isotropic Eliashberg theory in r2SCAN gives Ba6IrAu (space group Fdd2) a T_c (iso. Eliashberg, r2SCAN) of 0.0 K.
HSE06 with spin-orbit coupling gives hafnia (space group Pmn21) a CB-edge spin splitting Δ_c from HSE06 of 124 meV, a HSE06+SOC band gap of 5.44 eV, a spin splitting at the top of the valence band with the HSE06 hybrid functional of 1 meV, a HSE06 linear spin-splitting constant α_VBM of 0.03 eV Å, an E_g^dir − E_g (HSE06+SOC) of 0.27 eV and a ΔE_valley (VBM, HSE06) of 0.000 meV. When HfO2 (amorphous) is measured, the band gap is 5.7 eV (electron energy loss spectroscopy).
DFT-HSE06 predicts that LiGaGe2N4 (space group I-42m) has a calculated E_g of 3.50 eV.
Meep, on PBEsol with the gap of HSE06 predicts that zinc blende magnesium selenide (gap: HSE06, wavelength: 193, period: 100, width: 30, height: 150) has an extinction ratio of the wire grid at 193 nm of 30.8 dB and a wire-grid transmittance T at λ = 193 nm of 26 %.
DFT-HSE06 predicts that half-Heusler ScRhTe has a ΔE_f of -1.36 eV atom⁻¹.
r2SCAN+rVV10 gives Dy9H11S8 (space group R-3m) a mass density of 7.15 g/cm³ and a formation energy ΔE_cp relative to the most competing phases of 56 meV atom⁻¹.
r2SCAN+U gives Ba10AgAuV6O24 (space group P-3) a calculated E_g of 1.59 eV.
Boltzmann equation in r2SCAN, with Si's mass set to 24.2 gives LiTaOsSi (lithium tantalum osmium silicide) (space group F-43m) (temperature: 300, mass of: Si, mass: 24.2) a κ_l,avg (300 K, BTE, r2SCAN, mass of one element modified) of 29.61 W m-1 K-1, a lattice thermal conductivity along the most conductive direction at 300 K (BTE, r2SCAN, atomic mass of one element changed) of 29.61 W m-1 K-1, a lattice thermal conductivity along the least conductive direction at 300 K (BTE, r2SCAN, one element's atomic mass modified) of 29.61 W m-1 K-1, a ratio of κ_ph along the most conductive direction to that along the least conductive at 300 K with one element assigned a different mass (Boltzmann transport, r²SCAN meta-GGA) of 1.00, a direction-averaged κ_L at 300 K without isotope scattering (r2SCAN phonon BTE, modified atomic mass for one element) of 29.97 W m-1 K-1 and a mean relative phonon linewidth at 300 K (BTE, r2SCAN, one element's mass changed) of 0.48 %.
r2SCAN+rVV10 gives Sc15Os5C19 (scandium osmium carbide) (space group Cm) a V/N of 11.7 Å^3/atom.
DFT-r2SCAN gives the (111) surface of TiPdPb (space group I-4c2) (remark: perhaps lowered by a distortion) a surface energy γ of 1.12 J/m2.
DFT-r2SCAN predicts that TiTa3V2C (titanium tantalum vanadium carbide) (space group Fd-3m) has a ΔE_f of -0.28 eV atom⁻¹.
DFT-r2SCAN gives BaLaBiTe (barium lanthanum bismuth telluride) (space group P4/mmm) a net spin moment of 0.00 μB per atom.